{"formula": "orthorhombic ZnGeN2", "case": "uniaxial strain ε = +0.75% along [100]", "xc": "r2SCAN meta-GGA", "distance from N to its farthest first-shell neighbor [Å]": 2.050, "average lateral strain [%]": -0.184}
{"formula": "C10H10Cl2HgN6O2", "sg": "P-1", "xc": "HSE06+D3", "distance from N to its farthest first-shell neighbor [Å]": 1.331}
{"formula": "Zn2PN3", "sg": "Cmc2_1", "case": "+2% biaxial strain parallel to (001)", "xc": "HSE06 hybrid DFT", "distance from N to its farthest first-shell neighbor [Å]": 1.706, "lattice strain perpendicular to the (001) planes [%]": -1.193}
{"formula": "C5H5NTe3", "sg": "P-1", "xc": "rVV10", "distance from N to its farthest first-shell neighbor [Å]": 1.360}
{"formula": "C9H5N", "sg": "P-1", "case": "pressurized to 1.5 GPa", "xc": "r2SCAN+D3(BJ)", "distance from N to its farthest first-shell neighbor [Å]": 1.336, "ΔV/V_0 [%]": -10.16}
{"formula": "C5H12N2S", "sg": "P2_1/c", "xc": "r2SCAN+D3(BJ)", "distance from N to its farthest first-shell neighbor [Å]": 1.021}
{"formula": "Hf3GeN", "sg": "Cmcm", "xc": "r2SCAN meta-GGA", "distance from N to its farthest first-shell neighbor [Å]": 2.284}
{"formula": "C4H4N8O2", "sg": "P2_1/c", "case": "uniaxial strain ε = +2.4% along [001]", "xc": "HSE06+D3", "distance from N to its farthest first-shell neighbor [Å]": 1.407, "average lateral strain [%]": -1.022}
{"formula": "C31H27NO", "sg": "P1", "case": "+1.2% biaxial strain parallel to (100)", "xc": "rVV10", "distance from N to its farthest first-shell neighbor [Å]": 1.479, "lattice strain perpendicular to the (100) planes [%]": -1.810}
{"formula": "GaAlNBi", "sg": "Pmn2_1", "xc": "r2SCAN+D3(BJ)", "distance from N to its farthest first-shell neighbor [Å]": 1.987}
{"formula": "C14H14Cl2N2O4Pt", "sg": "C2/c", "case": "pressurized to 4.5 GPa", "xc": "HSE06+D3", "distance from N to its farthest first-shell neighbor [Å]": 1.338, "ΔV/V_0 [%]": -17.32}
{"formula": "SbNO", "sg": "I2_12_12_1", "xc": "HSE06 hybrid DFT", "distance from N to its farthest first-shell neighbor [Å]": 1.917}
{"formula": "Ga4NP2As", "sg": "Cm", "case": "uniaxial strain ε = +3% along [001]", "xc": "r2SCAN meta-GGA", "distance from N to its farthest first-shell neighbor [Å]": 2.139, "average lateral strain [%]": -0.664}
{"formula": "AlB2N3", "sg": "C2/m", "case": "at 1 GPa", "xc": "r2SCAN+rVV10", "distance from N to its farthest first-shell neighbor [Å]": 1.514, "ΔV/V_0 [%]": -2.524}
{"formula": "Y5HfN6", "sg": "C2/m", "case": "pressurized to 5 GPa", "xc": "r2SCAN meta-GGA", "distance from N to its farthest first-shell neighbor [Å]": 2.499, "ΔV/V_0 [%]": -2.521}
{"formula": "LaTiNO2", "sg": "I2_12_12_1", "case": "+1% biaxial strain parallel to (001)", "xc": "r2SCAN meta-GGA", "distance from N to its farthest first-shell neighbor [Å]": 1.946, "lattice strain perpendicular to the (001) planes [%]": -0.670}
{"formula": "C7H3F2N", "sg": "P21/m", "case": "at 4 GPa", "xc": "r2SCAN+D3(BJ)", "distance from N to its farthest first-shell neighbor [Å]": 1.155, "ΔV/V_0 [%]": -16.78}
{"formula": "RhN2", "sg": "Pnnm", "xc": "r2SCAN meta-GGA", "distance from N to its farthest first-shell neighbor [Å]": 1.303}
{"formula": "In3Ga3N3PAs2", "sg": "P1", "case": "pressurized to 3 GPa", "xc": "r2SCAN meta-GGA", "distance from N to its farthest first-shell neighbor [Å]": 2.367, "ΔV/V_0 [%]": -3.094}
{"formula": "C6H8N8O8", "sg": "C2/m", "case": "pressurized to 4.5 GPa", "xc": "HSE06+D3", "distance from N to its farthest first-shell neighbor [Å]": 1.400, "ΔV/V_0 [%]": -13.53}
{"formula": "BaSrNH", "sg": "Cm", "case": "-2% biaxial strain parallel to (010)", "xc": "r2SCAN meta-GGA", "distance from N to its farthest first-shell neighbor [Å]": 2.707, "lattice strain perpendicular to the (010) planes [%]": 1.125}
{"formula": "CH3SiNO", "sg": "Pnma", "case": "-2% biaxial strain parallel to (001)", "xc": "HSE06+D3", "distance from N to its farthest first-shell neighbor [Å]": 1.191, "lattice strain perpendicular to the (001) planes [%]": 1.060}
{"formula": "Ti5C4N", "sg": "Immm", "case": "+2.25% biaxial strain parallel to (010)", "xc": "r2SCAN meta-GGA", "distance from N to its farthest first-shell neighbor [Å]": 2.223, "lattice strain perpendicular to the (010) planes [%]": -0.956}
{"formula": "Ta2W3C2N3", "sg": "Amm2", "case": "-1.5% biaxial strain parallel to (010)", "xc": "r2SCAN meta-GGA", "distance from N to its farthest first-shell neighbor [Å]": 2.210, "lattice strain perpendicular to the (010) planes [%]": 0.816}